- VN (space group P-6m2), Cr_{i} diffusion: optB86b-vdW on r2SCAN geometries (remark: not checked against measurements) migration energy along [001] 1.10 eV, upper-bound activation energy for migration in three dimensions 1.67 eV, highest saddle-point energy along the Cr diffusion path relative to bulk Cr 9.64 eV
- TiSi2 (space group Fddd), Os_{i} diffusion, axes a < b < c: optB86b-vdW on r2SCAN geometries (remark: not checked against measurements) migration energy along [110] 0.45 eV, 3D migration barrier 0.56 eV, highest saddle-point energy along the Os diffusion path relative to bulk Os 3.29 eV
- diffusion of the interstitial H in bulk tetragonal MoSi2: r2SCAN meta-GGA (remark: this method missed its lab check) activation barrier for migration 0.36 eV
- NbN (space group P-6m2), K diffusing by the vacancy mechanism, on Nb's site, paired with a vacancy of Nb: optB86b-vdW on r2SCAN geometries (remark: not checked against measurements; a structure wasn't relaxed in its final electronic state; activation energies built on it missed their lab check) E_m in the (001) plane 3.06 eV, upper-bound activation energy for migration in three dimensions 3.39 eV, maximum saddle-point energy of the dopant-moving jumps, with the lowest dopant–vacancy pair as zero 0.36 eV
- cubic Y2O3 (space group Ia-3), Pt migration by the interstitial mechanism, path: the lowest for long-range travel, charge +2: DFT (PBEsol) (remark: not checked against measurements) migration energy ΔE_m 1.42 eV
- RuTi (space group Pm-3m), Ca migration by the vacancy mechanism, on Ti's site, paired with a vacancy of Ti: r2SCAN meta-GGA (remark: not checked against measurements; an upper bound; activation energies built on it missed their lab check) 3D migration barrier 2.60 eV, maximum saddle-point energy of the dopant-moving jumps, with the lowest dopant–vacancy pair as zero 1.39 eV
- OsAl (space group Pm-3m), Re diffusing by the vacancy mechanism, on Al's site, paired with a vacancy of Al: RPBE on r2SCAN geometries (remark: not checked against measurements; activation energies built on it missed their lab check) 3D migration barrier 5.02 eV, maximum saddle-point energy of the dopant-moving jumps, with the lowest dopant–vacancy pair as zero 5.02 eV
- Mo2C (space group Pbcn), Sb diffusing by the vacancy mechanism, on Mo's site, paired with a vacancy of Mo, axes a < c < b: RPBE on r2SCAN geometries (remark: not checked against measurements; activation energies built on it missed their lab check) migration energy along [100] 4.05 eV, upper estimate of the hopping barrier for two-dimensional migration within the (010) plane 4.14 eV, upper-bound activation energy for migration in three dimensions 4.17 eV, maximum saddle-point energy of the dopant-moving jumps, with the lowest dopant–vacancy pair as zero 3.81 eV